Au₃In (100) surface (Pmmn), 9.4 Å film; LDA; E_surf 0.98 J/m^2
AlB2-type ZrB₂ (112̄0) surface, 6.3 Å film; r²SCAN (remark: doubtful: it includes the strain energy of another functional's geometry); E_surf 3.48 J/m^2
W₂CoNi (110) surface (Pmmm), 8.6 Å film; MACE-MPA-0 (machine-learned potential); E_surf 2.50 J/m^2
BeZnSnGeP4 (I-4), (100) surface, 8.1 Å film; revPBE (remark: doubtful: it includes the strain energy of another functional's geometry); E_surf 0.87 J/m^2
Ga2AsSb (P3m1), (11-20) surface, 6.3 Å film; r²SCAN; E_surf 0.53 J/m^2
δ-TiH₂ (111) surface (Fm3̄m), 15.3 Å film; MACE-MPA-0 (machine-learned potential); E_surf 1.42 J/m^2
In2NSb (R3m), (11-20) surface, 3.9 Å film; PBEsol; E_surf 0.24 J/m^2
chalcopyrite CuTlSe₂ (110) surface, 6.2 Å film; WC; E_surf 0.38 J/m^2
LiHg₃ (0001) surface (P6₃/mmc), 4.8 Å film; MACE-MPA-0 (machine-learned potential); E_surf 0.31 J/m^2
YTlBr₄ (010) surface (Cmmm), 5.2 Å film; PET-MAD-S 1.6 (machine-learned potential); E_surf 0.05 J/m^2
karrooite (MgTi₂O₅) (Cmcm), (001) face, 15.2 Å film; PBEsol (remark: doubtful: it includes the strain energy of another functional's geometry); E_surf 1.29 J/m^2
Ga3AlP3As (Cm), (010) surface, 5.9 Å film; LDA (remark: doubtful: it includes the strain energy of another functional's geometry); E_surf 0.99 J/m^2